Computed values

Hg2Tl6Sb [P-62m, no. 189] was studied in r2SCAN meta-GGA, where its plasma frequency equals 3.92 eV, its rms Fermi velocity equals 8.07 ×10⁵ m/s, its resistivity times mean free path equals 27.1 ×10⁻¹⁶ Ω m², its lowest plasma frequency equals 3.38 eV, its highest plasma frequency equals 4.82 eV and its resistivity times mean free path along best axis equals 18.4 ×10⁻¹⁶ Ω m². Within r2SCAN meta-GGA, Sr2In3Al [P3m1, no. 156] is found to have a plasma frequency of 1.48 eV, a rms Fermi velocity of 4.94 ×10⁵ m/s, a resistivity times mean free path of 117 ×10⁻¹⁶ Ω m², a lowest plasma frequency of 1.05 eV, a highest plasma frequency of 1.66 eV and a resistivity times mean free path along best axis of 95.5 ×10⁻¹⁶ Ω m². Within r2SCAN meta-GGA, ScHf4P5 [R-3m, no. 166] is found to have a plasma frequency of 4.95 eV, a rms Fermi velocity of 6.68 ×10⁵ m/s, a resistivity times mean free path of 14.5 ×10⁻¹⁶ Ω m², a lowest plasma frequency of 4.07 eV, a highest plasma frequency of 5.33 eV and a resistivity times mean free path along best axis of 12.6 ×10⁻¹⁶ Ω m². Pd7GeAs2 [I4/mmm, no. 139] was studied in r2SCAN meta-GGA, where its plasma frequency equals 3.84 eV, its rms Fermi velocity equals 5.34 ×10⁵ m/s, its resistivity times mean free path equals 19.6 ×10⁻¹⁶ Ω m², its lowest plasma frequency equals 3.73 eV, its highest plasma frequency equals 3.89 eV and its resistivity times mean free path along best axis equals 18.8 ×10⁻¹⁶ Ω m².